Simulation summary

Crystal & Space group & Method & Static k value & measured \\
\hline
rock-salt SrS & No. 225 & HSE06 & 10.6 & static permittivity 9.4 \\
BaGd2CuO5 & Pnma & LDA & 23.5 & static permittivity 16 (at 11.05 GHz) \\
brown phase BaNd$_{2}$CuO$_{5}$ & - & BLYP & 30.5 & static permittivity 17.6 (ceramic, microwave frequency (GHz)) \\
zinc-blende CuBr & - & revPBE+D3 & 7.7 & static permittivity 7.9 (sphalerite) \\
Be3Al2Si6O18 & P6/mcc & BLYP & 5.7 & static permittivity 6.75 (beryl) \\
Ba$_{2}$TbNbO$_{6}$ & No. 87 & PBE & 55.5 & Ba(Tb0.5Nb0.5)O3 (alloy, perovskite): static permittivity 39 (ceramic, at microwave frequencies) \\
double perovskite Ba$_{2}$MgWO$_{6}$ & No. 225 & HSEsol & 20.7 & static permittivity 20 (perovskite, ceramic, microwave frequency) \\
Ag$_{2}$Mo$_{2}$O$_{7}$ & No. 2 & r2SCAN+D3 & 16.0 & static permittivity 13.3 (ceramic, microwave, sintered at 460 C) \\